DFT results

rev-vdW-DF2//r2SCAN+rVV10 predicts that the reaction BH2* + H* → BH* + H2(g) (elimination from an adsorbed fragment; the group's H leaves with the other site's H) at the two atoms of one dimer (Ge-BH2 and Ge-H) on Si(001)-(2×1) with all other surface sites capped by H (surface supercell of 2.36 nm²) (remark: not checked against measurements; other bonds change too; the initial surface has a lower form; the surface rearranged as it relaxed) has a ΔE to the non-interacting products (reaction energy) of 1.11 eV and a surface reaction energy excluding product desorption of 1.08 eV. optB88-vdW//rev-vdW-DF2 predicts that the reaction TiCl* → Ti* + Cl* on Si-terminated TiSi(210) (axes b < c < a) (remark: this method puts whole depositions too far uphill) has a ΔE_rxn (species adsorbed separately) of 1.04 eV. r2SCAN+rVV10//rev-vdW-DF2 gives the reaction WF3* → WF2* + F* on Si-terminated tetragonal WSi2(112) (remark: this method puts whole depositions too far uphill) a ΔE_rxn (species adsorbed separately) of -1.37 eV. rev-vdW-DF2 predicts that the elementary step CH3C(O)2CHC(CH3)O* + O* → CH3C(O)2CHC(CH2)O* + OH* on Ru(10-15) (remark: not checked against measurements) has a ΔE_rxn (species adsorbed separately) of -0.31 eV. r2SCAN+rVV10//rev-vdW-DF2 gives CHCO* dissociation to CHC* + O* at the (110) surface of tungsten (remark: not checked against measurements) a ΔE_rxn (species adsorbed separately) of -2.32 eV. rev-vdW-DF2 gives the reaction SiCl2CH3* → SiClCH3* + Cl* on Si-terminated Mo3Si(110) (remark: not checked against measurements) a ΔE_rxn (species adsorbed separately) of 0.02 eV. r2SCAN+rVV10//rev-vdW-DF2 predicts that CHCHCHCHCH* → CHCHCH* + C2H2* on Al/Rh-terminated RhAl(110) (remark: not checked against measurements) has a ΔE_rxn (species adsorbed separately) of -0.12 eV. r2SCAN+rVV10//rev-vdW-DF2 predicts that AlH(CH3)2Cl* + Ti(CH3)Cl2* -> Ti(CH3)2Cl2* + AlH(CH3)Cl* on Al-terminated Al3Ti (110) (remark: this method puts whole depositions too far uphill; may include the slab's own magnetism) has a ΔE_rxn (species adsorbed separately) of -0.27 eV. RPBE//r2SCAN+rVV10 predicts that the etch step (*Si)(*SiH)2SiH + Cl2(g) → (*Si)(*SiH)2SiCl + HCl(g) (Cl2 replacing H) on slab of Si(110) whose top-layer atoms are each capped with one H (in-plane cell area of 1.25 nm²) (remark: not checked against measurements) has a ΔE_rxn with reactants and products at infinite separation of -2.36 eV. r2SCAN+rVV10 predicts that the reaction [C2H3O2]* + Ru(tmm)(CO)3 → [C2H3O2]Ru(tmm)(CO)2* + CO (Ru(tmm)(CO)3 = tricarbonyl(trimethylenemethane)ruthenium) at a full inhibitor layer of acetic acid (bound by AcOH + OH* → C2H3O2* + H2O; 5.6 per nm²) on Cu2O(100) with 5.6 bridging OH/nm² (model of native copper oxide) (supercell area of 1.43 nm²) (remark: not checked against measurements) has a reaction energy from the separated reactants to the adsorbed products of 0.92 eV. HSE06-D3(BJ)//r2SCAN+rVV10 predicts that the reaction Cl* + H* → HCl(g) (recombinative desorption) at neighbouring atoms of two dimers in one row (Ge-Cl and Ge-H) on otherwise H-covered Ge(001)-2×1 (2.56 nm² cell) (remark: not checked against measurements) has a ΔE to the non-interacting products (reaction energy) of 2.35 eV. RPBE//rev-vdW-DF2 gives ring-opening reaction of cyclo[CCHCHCHCH]* to adsorbed CHCHCHCHC over Ir(211) (remark: not checked against measurements) a ΔE_rxn (species adsorbed separately) of -0.46 eV. r2SCAN+rVV10//rev-vdW-DF2 predicts that the reaction chd* → cyclo[CH2CHCHCHCHCH]* + H* on Rh(211) (chd: 1,3-cyclohexadiene) (remark: not checked against measurements; the slab's lower magnetic state isn't used) has a ΔE_rxn (species adsorbed separately) of -0.40 eV. r2SCAN on r2SCAN+rVV10 geometries gives the reaction Si-C + HF → Si-F + H-C of one molecule with one Si-C bond in H-free a-SiO_xC_y with 9 at.% C (cell composition Si42C10O64) (on average for 3 bonds taken as representative) (remark: the same calculation in r2SCAN+rVV10 missed its lab check on reaction energies; the glass is a bond-switching model) a reaction energy ΔE referenced to the isolated molecule and the bare glass, negative if favorable of -0.04 eV. RPBE//r2SCAN+rVV10 predicts that the reaction CH3* + H* → CH2* + H2(g) (elimination from an adsorbed fragment; the group's H leaves with the other site's H) at two neighbouring top atoms (C-CH3 and C-H) on otherwise H-covered 4H-SiC(000-1) (0.98 nm² cell) (remark: not checked against measurements) has an energy of reaction including desorption of the gaseous product of 3.74 eV, a reaction energy (to the adsorbed products, before desorption) of 3.76 eV and a gaseous product desorption energy of -0.02 eV. r2SCAN+rVV10//rev-vdW-DF2 gives the reaction Pt(CH3)2(Cp)* → Pt(CH3)(Cp)* + CH3* on Si-terminated PtSi(011) (axes b < a < c) (remark: this method puts whole depositions too far uphill; the surface itself rearranges) a ΔE_rxn (species adsorbed separately) of -1.32 eV. RPBE//rev-vdW-DF2 predicts that the elementary step SiH2CH3* → CH3* + SiH2* on Si-terminated IrSi(011) (b < a < c setting) (remark: not checked against measurements) has a ΔE_rxn (species adsorbed separately) of -0.23 eV. r2SCAN+rVV10//rev-vdW-DF2 predicts that the reaction Mo(PhMe)* + O* → Mo* + cyclo[C(CH3)(O)CHCHCHCHCH]* on Mo(110) (remark: this method puts whole depositions too far uphill) has a ΔE_rxn (species adsorbed separately) of 1.86 eV. r2SCAN+rVV10//rev-vdW-DF2 predicts that CH3NH2* → CH3* + NH2* on Ni/Si-terminated NiSi(111) (remark: not checked against measurements) has a ΔE_rxn (species adsorbed separately) of -1.22 eV. rev-vdW-DF2 on r2SCAN+rVV10 geometries gives the reaction Si-CH3 + H2O → Si-OH + CH4 of one molecule with one Si-CH3 bond in Si30C10O55H30 supercell representing OSG (SiCOH) with 1 terminal methyl per 3 Si (single site chosen for a low-energy transition state: bond length 1.83 Å, Si under attack with 3 O and 1 C neighbors, departing C with 3 H and 1 Si neighbors and angles to the bond of 110°, 111° and 112°) (remark: the same calculation in r2SCAN+rVV10 missed its lab check on reaction energies; the glass is a bond-switching model) a ΔE_r (free gas + empty glass → reacted glass + free gaseous byproduct, < 0 if favorable) of -1.20 eV. RPBE//r2SCAN+rVV10 gives the reaction SiMe3(OMe) → C4H11OSi* + H* (by C-H scission, on the surface's metal atoms; SiMe3(OMe) = methoxytrimethylsilane) on bare TiN(100) surface (supercell area of 1.16 nm²) (remark: not checked against measurements) a reaction energy from the separated reactants to the adsorbed products of 0.97 eV. HSE06-D3(BJ)//r2SCAN+rVV10 predicts that the etch step HBr(g) → Br (on 3 Y) + H (on 1 O) (HBr splitting its H-Br bond, starting over Y and O) on bare bixbyite Y2O3(111) (1.94 nm² cell) (remark: not checked against measurements) has an energy change on forming the product from the separated reactants of -3.76 eV. PBE0-D3(BJ) on r2SCAN+rVV10 geometries gives the reaction Al-O + H2S → Al-SH + H-O of one molecule with one Al-O bond in amorphous Al2O3 (at one 1.77 Å bond picked as typical, with the attacked Al bonded to 5 O, and the leaving O to 3 Al at angles of 127° and 130° to the bond) (remark: the same calculation in r2SCAN+rVV10 missed its lab check on reaction energies; a learned potential made the glass; other bonds change too; the search is unsure in glasses with a metal; the molecule falls apart with no barrier; the attacked bond doesn't fully break; includes a lasting rearrangement of the glass) a reaction energy ΔE referenced to the isolated molecule and the bare glass, negative if favorable of 3.17 eV. r2SCAN+rVV10 gives the reaction Ti-O + H2O → Ti-OH + H-O of one molecule with one Ti-O bond in SrTiO3 (amorphous) (attack on Ti in one TiO4 unit, breaking a representative 1.78 Å bond to O with 1 Ti and 3 Sr neighbors at 99°, 108° and 133° to that bond) (remark: this method missed its lab check on reaction energies; a learned potential made the glass; other bonds change too; the search is unsure in glasses with a metal; the attacked bond doesn't fully break) a reaction energy ΔE referenced to the isolated molecule and the bare glass, negative if favorable of -0.17 eV.